Computed values

r²SCAN predicts that MnPt3Ni12 (P4/mmm, No. 123) has a cell volume per atom of 11.7 A^3/atom.